compound & space group & theory & remark & result \\
\hline
tetragonal Cs$_{2}$CaZnAs$_{2}$ & P$\bar{4}$m2 & HISS & - & largest normal-mode wavenumber at the simulation cell's Brillouin-zone center 256.4 cm⁻¹ \\
scheelite-type ScVO$_{4}$ & I4$_{1}$/a & HSE06 & - & largest normal-mode wavenumber at the simulation cell's Brillouin-zone center 868.4 cm⁻¹ \\
triclinic ordered Al$_{0.5}$Ga$_{0.5}$PTe$_{3}$Se & P1 & HSE06 & - & largest normal-mode wavenumber at the simulation cell's Brillouin-zone center 420.6 cm⁻¹; AlPTe$_{3}$Se–GaPTe$_{3}$Se mixing energy (P1 endmembers as reference) -0.012 meV/atom \\
orthorhombic Ag$_{2}$ZnSiS$_{2}$Te$_{2}$ & Fmm2 & r2SCAN & - & largest normal-mode wavenumber at the simulation cell's Brillouin-zone center 430.6 cm⁻¹ \\
monoclinic ordered Na$_{1.5}$Li$_{0.5}$ZrSe$_{3}$ & C2/m & PBEsol & - & largest normal-mode wavenumber at the simulation cell's Brillouin-zone center 299.9 cm⁻¹; Na$_{2}$ZrSe$_{3}$–Li$_{2}$ZrSe$_{3}$ mixing energy (C2/m endmembers as reference) 9.697 meV/atom; hole eff. mass (directional harmonic avg.) 0.452 mₑ \\
monoclinic AgInTe$_{2}$ & C2 & PBEsol & - & largest normal-mode wavenumber at the simulation cell's Brillouin-zone center 171.1 cm⁻¹ \\
rhombohedral CaCl$_{2}$ & R$\bar{3}$m & r2SCAN+D3(BJ) & - & largest normal-mode wavenumber at the simulation cell's Brillouin-zone center 296.0 cm⁻¹ \\
Ga5Al3As8 & Amm2 & r2SCAN & - & largest normal-mode wavenumber at the simulation cell's Brillouin-zone center 375.1 cm⁻¹ \\
MgHfO3 & Cmcm & r2SCAN & - & largest normal-mode wavenumber at the simulation cell's Brillouin-zone center 702.2 cm⁻¹ \\
monoclinic Rb$_{3}$Cr$_{3}$SeS$_{5}$ & Cm & HSE06 & - & largest normal-mode wavenumber at the simulation cell's Brillouin-zone center 338.4 cm⁻¹; maximum site-projected spin moment 3.067 μ_B; RbCrSe$_{2}$–RbCrS$_{2}$ mixing energy (R3m endmembers as reference) 3.601 meV/atom \\
monoclinic ordered Cd$_{0.6}$Hg$_{0.2}$Zn$_{0.2}$S$_{0.2}$Te$_{0.8}$ & Cm & PBEsol & - & largest normal-mode wavenumber at the simulation cell's Brillouin-zone center 288.4 cm⁻¹; Cd$_{4}$ZnSTe$_{4}$–Hg$_{4}$ZnSTe$_{4}$ mixing energy (Cm endmembers as reference) 12.28 meV/atom \\
tetragonal NiAuSn$_{4}$ & P4/mmm & PET-OMat-S (machine-learned potential) & - & largest normal-mode wavenumber at the simulation cell's Brillouin-zone center 146.6 cm⁻¹ \\
orthorhombic CdZn$_{2}$SeTe$_{2}$ & Imm2 & MACE-MPA-0 (machine-learned potential) & - & largest normal-mode wavenumber at the simulation cell's Brillouin-zone center 185.4 cm⁻¹ \\
rhombohedral FeF3 & R-3c & CHGNet 0.3.0 (machine-learned potential) & not the ground state & largest normal-mode wavenumber at the simulation cell's Brillouin-zone center 609.2 cm⁻¹ \\
orthorhombic BaPdSe & Cmcm & SevenNet-0 (machine-learned potential) & - & largest normal-mode wavenumber at the simulation cell's Brillouin-zone center 113.9 cm⁻¹ \\
Li3Nb3FeOs2Sn3 & Imm2 & HSE06 & - & largest normal-mode wavenumber at the simulation cell's Brillouin-zone center 455.1 cm⁻¹; LiNbFeSn–LiNbOsSn mixing energy (F$\bar{4}$3m endmembers as reference) 5.933 meV/atom \\